Calculated properties

Within r2SCAN+rVV10, NpBr6Cl in C2/m, #12 is found to have a mean Bader basin volume (Np) of 18.2 Å³, a mean Bader basin volume (Br) of 38.9 Å³ and a mean Bader basin volume (Cl) of 32.2 Å³.
SnN2F4 in P-1, #2 was studied in r2SCAN+rVV10, where its mean Bader basin volume (Sn) equals 9.9 Å³, its mean Bader basin volume (N) equals 17.4 Å³ and its mean Bader basin volume (F) equals 14.8 Å³.
Ba3CaPdO6 in R-3c was studied in r2SCAN, where its mean Bader basin volume (Ba) equals 23.2 Å³, its mean Bader basin volume (Ca) equals 12.0 Å³, its mean Bader basin volume (Pd) equals 11.1 Å³ and its mean Bader basin volume (O) equals 14.1 Å³.
antiperovskite Sr3PbO in Pm-3m, #221 was studied in r2SCAN+rVV10, where its mean Bader basin volume (Sr) equals 20.5 Å³, its mean Bader basin volume (Pb) equals 57.5 Å³ and its mean Bader basin volume (O) equals 16.9 Å³.
Within r2SCAN, Mg14NbZn in P-6m2, #187 is found to have a mean Bader basin volume (Mg) of 15.4 Å³, a mean Bader basin volume (Nb) of 81.2 Å³ and a mean Bader basin volume (Zn) of 41.4 Å³.
Within r2SCAN, Mg6ZnIn in P-6m2, #187 is found to have a mean Bader basin volume (Mg) of 10.1 Å³, a mean Bader basin volume (Zn) of 49.4 Å³ and a mean Bader basin volume (In) of 56.3 Å³.
Y2Ga3Sn in Pmm2 was studied in r2SCAN, where its mean Bader basin volume (Y) equals 17.4 Å³, its mean Bader basin volume (Ga) equals 22.8 Å³ and its mean Bader basin volume (Sn) equals 29.8 Å³.
Within r2SCAN, BaPd6Ag6 in Immm, #71 is found to have a mean Bader basin volume (Ba) of 23.5 Å³, a mean Bader basin volume (Pd) of 17.7 Å³ and a mean Bader basin volume (Ag) of 17.7 Å³.
La4NiIr2 in C2/m, #12 was studied in r2SCAN, where its mean Bader basin volume (La) equals 27.5 Å³, its mean Bader basin volume (Ni) equals 22.3 Å³ and its mean Bader basin volume (Ir) equals 32.4 Å³.
Within r2SCAN, Ag3Zn4 in P63/m is found to have a mean Bader basin volume (Ag) of 17.6 Å³ and a mean Bader basin volume (Zn) of 13.7 Å³.
TiMoCr4 in F-43m, #216 was studied in r2SCAN, where its mean Bader basin volume (Ti) equals 9.8 Å³, its mean Bader basin volume (Mo) equals 17.3 Å³ and its mean Bader basin volume (Cr) equals 12.8 Å³.
EuNi2P2 in I4/mmm, #139 was studied in r2SCAN, where its mean Bader basin volume (Eu) equals 16.6 Å³, its mean Bader basin volume (Ni) equals 11.6 Å³ and its mean Bader basin volume (P) equals 16.7 Å³.
Within r2SCAN+U, PbCo3(P2O7)2 in P21/c is found to have a mean Bader basin volume (Pb) of 21.3 Å³, a mean Bader basin volume (Co) of 9.4 Å³, a mean Bader basin volume (P) of 2.8 Å³ and a mean Bader basin volume (O) of 14.1 Å³.
Within r2SCAN, Pd3CuAu2 in Cmmm, #65 is found to have a mean Bader basin volume (Pd) of 15.3 Å³, a mean Bader basin volume (Cu) of 11.3 Å³ and a mean Bader basin volume (Au) of 17.1 Å³.
Within r2SCAN+rVV10, Rb2PdSb2 in Cmcm, #63 is found to have a mean Bader basin volume (Rb) of 30.1 Å³, a mean Bader basin volume (Pd) of 24.3 Å³ and a mean Bader basin volume (Sb) of 44.5 Å³.
Within r2SCAN+rVV10, Pr3RuCl3 in Pnma, #62 is found to have a mean Bader basin volume (Pr) of 22.7 Å³, a mean Bader basin volume (Ru) of 28.2 Å³ and a mean Bader basin volume (Cl) of 27.1 Å³.
Cu9O2(SeO3)4Cl6 in P1, #1 was studied in r2SCAN+U, where its mean Bader basin volume (Cu) equals 11.0 Å³, its mean Bader basin volume (Se) equals 16.5 Å³, its mean Bader basin volume (Cl) equals 30.2 Å³ and its mean Bader basin volume (O) equals 13.2 Å³.
Within r2SCAN, Ru2MoGa in P4/mmm is found to have a mean Bader basin volume (Ru) of 15.9 Å³, a mean Bader basin volume (Mo) of 13.3 Å³ and a mean Bader basin volume (Ga) of 10.9 Å³.
Within r2SCAN+rVV10, Bi2Ge2Te5 in R3m, #160 is found to have a mean Bader basin volume (Bi) of 26.8 Å³, a mean Bader basin volume (Ge) of 21.8 Å³ and a mean Bader basin volume (Te) of 37.6 Å³.
Y4MgRu3 in P4/mmm, #123 was studied in r2SCAN, where its mean Bader basin volume (Y) equals 15.9 Å³, its mean Bader basin volume (Mg) equals 11.5 Å³ and its mean Bader basin volume (Ru) equals 30.9 Å³.
CsCl-type CsF in Pm-3m was studied in r2SCAN, where its mean Bader basin volume (Cs) equals 30.5 Å³ and its mean Bader basin volume (F) equals 17.5 Å³.
Ti2CuZn in Fm-3m, #225 was studied in r2SCAN, where its mean Bader basin volume (Ti) equals 11.6 Å³, its mean Bader basin volume (Cu) equals 18.1 Å³ and its mean Bader basin volume (Zn) equals 18.4 Å³.
SrGa2As2 in P63/mmc was studied in r2SCAN, where its mean Bader basin volume (Sr) equals 19.3 Å³, its mean Bader basin volume (Ga) equals 19.5 Å³ and its mean Bader basin volume (As) equals 31.9 Å³.
Sr2Pd4CuAs3 in P-4m2 was studied in r2SCAN, where its mean Bader basin volume (Sr) equals 18.0 Å³, its mean Bader basin volume (Pd) equals 20.1 Å³, its mean Bader basin volume (Cu) equals 14.9 Å³ and its mean Bader basin volume (As) equals 20.9 Å³.